When the (10-10) surface of α-Ti (space group P6_3/mmc) (film 7.6 angstroms in thickness) is calculated with PBEsol, the work function Φ is 3.89 eV. In the lab, Ti (P63/mmc) shows a work function of 4.33 eV (clean surface in vacuum).